Computed values

fluorinated monoclinic ZrO2(-111), with 18.0 F per nm², reaction Zr* + 4 F* + Hdmae(g) → Zr vacancy + ZrF3(dmae)(g) + HF(g) (dmae = 2-dimethylaminoethoxide) at a top Zr atom (originally bonded to 6 F; already out on the surface, 6.4 Å from its lattice site), in a rebuilt form of the surface, 1.33 nm² cell | r2SCAN+rVV10 (remark: this method missed its lab check on which materials etch; the surface has many rebuilt forms, and lower ones may exist; the surface is metastable, as it has a lower form) | overall reaction energy per atom removed 2.24 eV
α-AlF3(01-12) at its sixfold site, reaction Al* + 3 F* + 3 Htfac(g) → Al vacancy + Al(tfac)3(g) + 3 HF(g) (tfac = trifluoroacetylacetonate) at a top Al atom (originally bonded to 6 F), 1.92 nm² cell | r2SCAN+rVV10 (remark: this method missed its lab check on which materials etch) | overall reaction energy per atom removed 4.40 eV
GaF3(01-12) surface with one added formula unit of GaF3, reaction Ga* + 3 F* + HBr(g) → GaF2Br(g) + HF(g) at the added Ga atom (originally bonded to 6 F), simulation cell with a 2.01 nm² cross-section parallel to the surface | HSE06-D3(BJ)//r2SCAN+rVV10 (remark: r2SCAN+rVV10 missed its lab check on which materials etch) | overall reaction energy per atom removed 1.85 eV